crystal & space group & functional & remark & highest zone-center phonon frequency [cm⁻¹] \\
\hline
Pr2HfAs2F4 & P-3m1 & r²SCAN & without LO-TO splitting & 423 \\
orthorhombic LuCsGeO4 & #33 & r2SCANh & without LO-TO splitting & 907 \\
cubic WVBa2O6 & #225 & r2SCAN+U & without LO-TO splitting & 731 \\
monoclinic MgGa(CN2)2(OH) & #9 & r2SCANh & without LO-TO splitting & 3771 \\
triclinic Pb7Sb2F20 & #2 & r2SCAN+rVV10 & without LO-TO splitting & 544 \\
monoclinic Ti3La2O9 & #11 & r2SCANh & without LO-TO splitting & 815 \\
orthorhombic Ti3Y2O9 & #62 & r²SCAN & without LO-TO splitting & 843 \\
triclinic Cu4B4TeSe7 & #1 & HSE & without LO-TO splitting & 643 \\
monoclinic PaSr2P3 & #15 & r2SCAN+rVV10 & without LO-TO splitting & 310 \\
orthorhombic dibarium titanate & #42 & r²SCAN & without LO-TO splitting & 533 \\
Mg2TaN3 & Cmc21 & r²SCAN & without LO-TO splitting & 858 \\
rhombohedral WTa2Mg4O12 & #148 & r²SCAN & without LO-TO splitting & 876 \\